Calculated properties

In2STe2 (Imm2) | r2SCAN meta-GGA | formation energy: -0.53 eV/atom